Calculated properties

| Crystal | Symmetry | Theory | Average QTAIM charge of Y [e] | Average QTAIM charge of Co [e] | Average QTAIM charge of Rh [e] | Average QTAIM charge of B [e] | Average QTAIM charge of N [e] |
|---|---|---|---|---|---|---|---|
| tetragonal Y2CoRhB2N2 | P-4m2, No. 115 | r2SCAN | 1.95 | -0.09 | -0.69 | 0.54 | -2.10 |